Computed values

Calculations on *RhCl(PF3)2 → *Rh(PF3)2 + *Cl on Rh(111) predosed with aluminum to 11.4 atoms nm⁻² (1.57 nm² cell) with harmonic transition-state theory on RPBE//rev-vdW-DF2 (remark: the surface itself rearranges; the layer rearranges into a lower form than its reference; an adsorbed state may be short-lived; it may split as it lands; counts from the reactant's rearranged layer; the top may be too high, as its layer is in a higher form than the reactant's; the search may have missed a lower arrangement of the layer; may be too fast, as any rise to the separated fragments isn't counted) yield a log10 of the forward rate constant in s⁻¹ at 200 °C of 12.8, a log10 of the forward rate constant in s⁻¹ at 300 °C of 12.8 and a log10 of the forward rate constant in s⁻¹ at 400 °C of 12.7.

With harmonic transition-state theory on optB88-vdW//rev-vdW-DF2, we obtain for the reaction HCOOH* → HCOO* + H* on Ir(211) precovered with 1.6 hfac per nm² (1.82 nm² cell, hfac: hexafluoroacetylacetonate) (remark: the same calculation in rev-vdW-DF2 missed its lab check on clean surfaces' barriers) a log10 of the forward rate constant in s⁻¹ at 200 °C of 10.1, a log10 of the forward rate constant in s⁻¹ at 300 °C of 10.6, a log10 of the forward rate constant in s⁻¹ at 400 °C of 10.9 and a log10 of the site-normalized backward rate constant in s⁻¹ at unit coverages, 300 °C of 3.1.